Computed values

| compound | symmetry | theory | G [GPa] | modulus of elasticity in tension [GPa] |
|---|---|---|---|---|
| MgTi3N4 | Cmmm | DFT-r2SCAN | 199 | 477 |
| Ta2Fe3AlSb | R3m | DFT-r2SCAN | 124 | 310 |
| Tb5ZrN6 | P63/mmc | DFT-r2SCAN | 124 | 304 |
| LuHf2ZrN5 | Cmc21 | DFT-r2SCAN | 124 | 313 |
| PdZnAl4As4 | I-4 | DFT-r2SCAN | 25 | 68 |
| Mg2CdZn2Te5 | I-4m2 | r2SCAN+rVV10 | 17 | 44 |
| LuHfTaN4 | P21/c | DFT-r2SCAN | 123 | 301 |
| Zr2TiGe2C2 | P-3m1 | DFT-PBEsol | 97 | 241 |